{"compound": "InCuSnS₃", "space_group": "P2₁/m", "method": "DFT-r2SCAN", "electron effective mass [m0]": 0.64}
{"compound": "RaCd₂As₂", "space_group": "P-3m1", "method": "DFT-HSE06", "electron effective mass [m0]": 0.05}
{"compound": "Sr2SF2", "space_group": "P-3m1", "method": "vdW-DF-C09", "electron effective mass [m0]": 0.45}
{"compound": "Al2SeSBr2", "space_group": "P-1", "method": "rVV10", "remark": "doubtful: it relaxed to a cell whose proportions differ from the given one's by over 8%", "electron effective mass [m0]": 0.46}